Computed values

formula & symmetry & case & functional & remark & result \\
\hline
wz-AlN with a cation-site In concentration of 8.33% & - & (0001) layer under equibiaxial strain of +2%, one Al$_{44}$In$_{4}$N$_{48}$ special quasi-random cell, domain-wall-free polarity inversion through the h-BN-like layered structure & r2SCAN+rVV10 & - & average relative displacement of anions and cations on polarization reversal 1.125 Å; effective charge of an anion over its travel -3.02 e \\
amorphous Al2O3 with 7.2 OH per nm² & - & MoCl5 adsorbed on a full inhibitor layer of phenol (bound by phenol + OH* → C6H5O* + H2O; 3.6 per nm²), less one molecule per cell,, 1.11 nm² cell, gas at 10 Pa & transition-state theory on HSE06-D3(BJ)//r2SCAN+rVV10 & not checked against measurements; one patch of a glass that a learned potential made; the slab has a lower form; with estimated vibrations & lg θ$_{eq}$ for molecular adsorption at 400 °C, with no reactions considered -2.3 \\
bare monoclinic HfO$_{2}$($\bar{1}$11) substrate & - & ordered monolayer of the amine C10H6F17N (R-NH2 → RNH2*, R = 1H,1H,2H,2H-perfluorodecyl) & rev-vdW-DF2 & not checked against measurements; a small difference, which magnifies errors & reaction energy ΔE$_{r}$ per molecule inserted into the monolayer (from 2.29 to 3.44 molecules/nm², negative if downhill) -1.3 eV \\
SiO$_{2}$(101) surface (α-cristobalite) bearing 4.9 OH/nm² as single silanols & - & reaction O-MoCl4* + AlHMe2 → O-MoHCl3* + AlMe2Cl (ligand swap with a co-reactant; following O-H* + MoCl5 → O-MoCl4* + HCl; the grafted Mo is bonded to one O of the surface), in-plane supercell area 1.63 nm² & transition-state theory on HSE06-D3(BJ)//r2SCAN+rVV10 & not checked against measurements; a lower path may exist; the products lie above the transition state & log₁₀ of the first-order rate constant for reaction from the adsorbed state, in s⁻¹, at 100 °C 11.7; log₁₀ of the first-order rate constant for reaction from the adsorbed state, in s⁻¹, at 200 °C 11.8; log₁₀ of the first-order rate constant for reaction from the adsorbed state, in s⁻¹, at 300 °C 11.9; log₁₀ of the first-order rate constant for reaction from the adsorbed state, in s⁻¹, at 400 °C 12.0 \\
AlCl3 adsorbed on AlN(0001), with three F for every four top Al atoms & - & coverage 1.00 per nm², reacted: split into AlCl2 (on Al and F) and Cl (on Al), 1 Al-Cl bond opened & ωB97M-V//r2SCAN+rVV10 & not checked against measurements; the slab has an unscreened polarization field; counts from the monomer, though the vapour can be largely dimers; other products may be lower & reactive adsorption energy E$_{ads}$ vs. gas-phase adsorbate (more negative = stronger binding) -3.82 eV \\
wz-AlN with a cation-site In concentration of 33.3% & - & (0001) film, -2% biaxial strain, one Al$_{32}$In$_{16}$N$_{48}$ SQS & r2SCAN meta-GGA & the same calculation in r2SCAN+rVV10 missed its lab check & high-frequency dielectric constant perpendicular to the c axis 4.92; high-frequency dielectric constant parallel to the c axis 5.22 \\
dissociation of adsorbed Nb(CH$_{3}$)Cl into Nb(CH$_{3}$)* and Cl* on Si-terminated NbSi$_{2}$(10$\bar{1}$2) & - & - & harmonic transition-state theory on optB88-vdW//rev-vdW-DF2 & the same calculation in rev-vdW-DF2 missed its lab check on barriers & log10(k$_{f}$/s⁻¹) at 200 °C 6.3; log10(k$_{f}$/s⁻¹) at 300 °C 7.6; log10(k$_{f}$/s⁻¹) at 400 °C 8.6; log10 of the reverse rate constant in s⁻¹ at 300 °C, per site at unit coverages 9.2 \\
Ir(111) with 1.0 Cl per nm² on its terrace & - & etch step *IrCl2 + *Cl → IrCl3(g) (the Ir is an adatom, and takes Cl from the terrace), 1.02 nm² cell & rev-vdW-DF2//r2SCAN+rVV10 & not checked against measurements; other bonds change too; the open-shell product is less sure & energy change on desorption of the gaseous product 4.10 eV; E$_{des}$ (from the most stable adsorbed form found) 4.40 eV \\
amorphous In-Ga oxide (In:Ga = 3:1) & - & Ga atom (bonded to 5 O; 3.52 Å from the defect) at an O vacancy holding one H (charge +1; as H on metal; the missing O was bonded to 3 In and 1 Ga; nearest metals In at 2.0 Å, In at 2.2 Å, In at 2.3 Å, Ga at 2.9 Å and In at 3.7 Å) & r2SCAN meta-GGA & such values missed their lab check; a learned potential made the glass & gallium-71 quadrupolar coupling C_Q 16.4 MHz; quadrupolar asymmetry parameter η$_{Q}$ 0.35 \\
gas-phase dissociative electron attachment e⁻ + Ru(EtCp)Me → RuMe⁻ + EtCp & - & - & B2GP-PLYP-D3(BJ)//ωB97X-D3(BJ) & not checked against measurements & thermochemical onset at 0 K 3.66 eV \\
untwisted (0°) GaS bilayer with AbbA BccB interlayer registry & - & stacking order: bottom → top, anions: uppercase, doping: symmetric dual gate, carrier temperature: 300 K, geometry: fixed, step: top vacuum − bottom vacuum, each extrapolated to midway between the outermost atoms & DFT-LDA & the same calculation in r2SCAN+rVV10 missed its lab check & ΔV at n$_{h}$ = 3×10¹³ cm⁻² -16.0 mV; ΔV at n$_{h}$ = 1×10¹³ cm⁻² -20.4 mV; ΔV at n$_{h}$ = 0.3×10¹³ cm⁻² -22.5 mV; step in electrostatic potential with no mobile charge carriers -23.5 mV; electrostatic potential difference across the stack at an electron concentration of 0.3×10¹³ cm⁻² -20.1 mV; electrostatic potential difference across the stack at an electron concentration of 1×10¹³ cm⁻² -14.5 mV \\
amorphous CaMgSi2O6 & - & reaction Si-O + H2O → Si-OH + H-O of one molecule with one Si-O bond, at one 1.91 Å bond picked for a low product, with the attacked Si bonded to 5 O, and the leaving O to 2 Si and 1 Mg at angles of 93° and 138° to the bond & rev-vdW-DF2 on r2SCAN+rVV10 geometries & barely checked against measurements; a learned potential made the glass; other bonds change too; probably about 0.2 eV too low, to judge by coupled cluster on molecules; the search is unsure in glasses with a metal; the highest of 2 saddles; includes the molecule's move from another atom, where it may react more easily & reaction barrier measured from the molecule's most stable state beside the bond 0.95 eV \\
titanium nitride & Fm$\bar{3}$m, cubic & freestanding [100]-oriented nanowire, 0.96 nm in diameter,, 32 atoms/cell, cell formula Ti$_{16}$N$_{16}$, 300 K, I ∥ wire axis & PBEsol on rescaled r2SCAN geometries & not checked against measurements; its moments gain little, and may vanish with more k-points & ballistic conductance for a Fermi level shift of -0.2 eV 8.58 G₀; ballistic conductance for a Fermi level shift of -0.1 eV 10.1 G₀; ballistic conductance for a Fermi level shift of +0.1 eV 10.4 G₀; ballistic conductance for a Fermi level shift of +0.2 eV 10.1 G₀ \\
monoclinic zirconia & - & complex of Ge on the Zr site and a Zr vacancy, at the global minimum of its migration energy profile & DFT (PBEsol) & a rival form or path lies close; not checked against measurements & lowest eigenvalue of the elastic dipole tensor in charge state -4, with the Fermi level at the VBM (positive for lattice expansion) 6.9 eV; intermediate principal component of the defect elastic dipole in charge state -4, Fermi energy at the valence-band maximum, positive for a defect that expands the host 10.1 eV; largest principal value of the elastic dipole tensor in charge state -4 with the Fermi level at the VBM (positive for lattice expansion) 24.0 eV \\
CHCCHO adsorbed on the Co(0001) surface & - & - & detailed balance with unit sticking on optB88-vdW//rev-vdW-DF2 & the same calculation in rev-vdW-DF2 missed its lab check on binding energies & common logarithm of the desorption rate coefficient k$_{des}$ in s⁻¹ at 200 °C -14.8; common logarithm of the desorption rate coefficient k$_{des}$ in s⁻¹ at 300 °C -8.9; common logarithm of the desorption rate coefficient k$_{des}$ in s⁻¹ at 400 °C -4.8 \\
otherwise hydrogen-saturated 2×1 silicon (001) surface & - & band of the Si-C stretch of CH3 bonded to Si (mixed with the wag of SiH2 bonded to C and Ge; one mode per cell) at the reacting site after the step SiH3CH3(g) → SiH2CH3* + H* (at the two atoms of one dimer (bare Ge and bare Ge)), 2.4 nm² per periodic cell & DFT (PBEsol) & the product may have lower forms & mean bond length ⟨r⟩ of the stretching bonds 1.874 Å \\
gas-phase electron-impact dissociative ionization SrBr$_{2}$ + e⁻ → Br⁺ + SrBr + 2e⁻ & - & - & r2SCAN-D4//ωB97X-D3(BJ) & not checked against measurements & thermochemical onset at 0 K 16.18 eV \\
interstitial hydrogen near the interfaces of SiO$_{2}$ on the polar basal faces of 4H-SiC & - & 7.0 Å into the 4H-SiC from interface 2, the C face, (000-1), of 4H-SiC against SiO2, bonded to 1 C + 1 Si at charge +1, bonded to 4 Si at charge -1 & HISS & one site in one model; the same calculation in HSE06 missed its lab check & (+1/-1) charge transition level above the VBM of 4H-SiC 2.14 eV \\
SrCd$_{2}$Ga$_{2}$ & I4/mmm, tetragonal & r²SCAN geometry & DFT (PBEsol) & - & ballistic conductance per unit area across the (001) plane 0.608 ×10¹⁵ S/m²; ballistic conductance per unit area across the (100) plane 0.455 ×10¹⁵ S/m²; ballistic conductance per unit area across the (110) plane 0.463 ×10¹⁵ S/m²; ballistic conductance per unit area across the (101) plane 0.489 ×10¹⁵ S/m²; ballistic conductance per unit area across the (111) plane 0.476 ×10¹⁵ S/m² \\
AlBrCl$_{2}$ on the Al/Sc-terminated (111) surface of Al$_{3}$Sc & - & - & detailed balance with unit sticking on RPBE//rev-vdW-DF2 & the same calculation in rev-vdW-DF2 missed its lab check on binding energies & common logarithm of the desorption rate coefficient k$_{des}$ in s⁻¹ at 200 °C 6.2; common logarithm of the desorption rate coefficient k$_{des}$ in s⁻¹ at 300 °C 8.0; common logarithm of the desorption rate coefficient k$_{des}$ in s⁻¹ at 400 °C 9.1 \\
Mo & Im-3m & jump of one solute Ti atom into a neighboring Mo vacancy, 2.73 Å jump with fractional vector 0.5, 0.5, 0.5 & RPBE & not checked against measurements & migration barrier 1.06 eV \\
GeSi$_{3}$ & P$\bar{4}$m2, tetragonal & Mg on the Ge site, ordered alloy & r2SCAN with HSE06 band edges & this method missed its lab check & (0/-) level relative to the valence band maximum 0.25 eV; (0/-) level's depth below the conduction band minimum 0.68 eV \\
amorphous multicomponent oxide with In, Ga and Zn cations in a mole ratio of 2:1:2 & - & In atom (bonded to 4 O and 1 H; to 5 O without the defect; 1.95 Å from the defect) at an O vacancy holding one H (charge +1; as H on metal; the missing O was bonded to 3 In and 1 Zn; nearest metals Zn at 1.8 Å, In at 2.2 Å, In at 2.4 Å, In at 2.6 Å and In at 3.2 Å) & r2SCAN meta-GGA & not checked against measurements; a learned potential made the glass; without the cell's charged background, about 0.2 eV higher per unit of positive charge; with the core hole its sign may differ & initial-state ΔBE(In 1s) vs. the In mean in the defect-free film -0.05 eV; initial-state In 1s core-level shift (CLS) from the same atom's binding energy in the pristine structure 0.46 eV \\
gas-phase dissociative ionization e⁻ + AlH2(OtBu) → AlH(OtBu)⁺ (rearranged) + H + 2 e⁻ & - & - & B2GP-PLYP-D3(BJ)//ωB97X-D3(BJ) & not checked against measurements & thermochemical onset at 0 K 10.10 eV \\
the gas-phase dissociative electron attachment e⁻ + TiCl3(OEt) → TiCl2(OEt) + Cl⁻ & - & - & B2GP-PLYP-D3(BJ)//ωB97X-D3(BJ) & not checked against measurements & thermochemical onset at 0 K 0.65 eV \\
polar orthorhombic (Pca21) Hf$_{0.5}$Zr$_{0.5}$O$_{2}$ with Sr on 3.12% of the cation sites and compensating vacancies on 1.56% of the O sites & - & one Zr$_{16}$Hf$_{15}$SrO$_{63}$ quasi-random supercell as a single-domain (001) film, equibiaxial strain of +2%, Voigt axes set with 1 on the long axis and 3 on the polarization vector counted from the fluorite structure & DFT-LDA & not checked against measurements & elastic stiffness C$_{11}$ 309 GPa; elastic stiffness C$_{22}$ 361 GPa; elastic stiffness C$_{33}$ 339 GPa; elastic stiffness C$_{23}$ 112 GPa; elastic stiffness C$_{13}$ 98 GPa; elastic stiffness C$_{12}$ 105 GPa \\
SiCl$_{2}$/Cu(111), clean surface & - & coverage 1.14 per nm², reacted: split into SiCl (on Cu) and Cl (on Cu), 1 Si-Cl bond opened & r2SCAN+rVV10 & this method missed its lab check; other products may be lower & reactive adsorption energy E$_{ads}$ vs. gas-phase adsorbate (more negative = stronger binding) -2.59 eV \\
substitutional zinc on an tungsten site in a-W$_{2}$N & - & averaged over the different sites & PBEsol on r2SCAN geometries & not checked against measurements; a learned potential made the glass; sites were chosen for an easy hop of the host's atom & attractive interaction energy with a neighbouring W vacancy (negative if repulsive) 0.05 eV \\
a free-standing (001) film of 6 cation layers cut from anatase (I41/amd) TiO2 & - & at -2% biaxial strain, bare & r2SCAN on r2SCAN+rVV10 geometries & not checked against measurements; these methods wrongly put other TiO2 phases below rutile & energy relative to the bulk rutile (P42/mnm) phase without strain 295.0 meV per cation; energy of the equally strained crystal that it was cut from relative to the bulk rutile (P42/mnm) phase without strain -16.3 meV per cation \\
bilayer of α-In2Se3 (fourfold side up) on α-In2Se3 (fourfold side down) in AbBcA AcBbA stacking & - & biaxial strain ε = -2%, site order: bottom to top, uppercase = anion & r2SCAN+rVV10 & not checked against measurements; a layer's own planes slip at some shifts, so it may keep its form only by symmetry & energy measured from that of the AbBcA BaCcB stacking sequence 90.01 meV per unit cell; vertical separation between the closest atomic planes of neighboring layers 3.865 Å \\
Al-terminated CsCl-type NiAl(111) with 7.8 O atoms per nm², deposited at random and annealed & - & mean of 2 samples, 128 Å² surface cell & r2SCAN meta-GGA & - & mean Al-O bond length between added atoms and substrate 1.77 Å; mean Ni-O bond length between added atoms and substrate 2.04 Å \\
bare Ru(0001) slab & - & reaction C2F3O2* → C2F3O* + O* at a full inhibitor layer of CF3COOH (bound by CF3COOH → C2O2F3* + ½ H2; 6.3 per nm²), in-plane cell area 1.57 nm² & r2SCAN+rVV10 & - & C–O separation at the saddle point for the bond that breaks 1.70 Å; lower limit of the transition-state imaginary frequency 418 cm-1 \\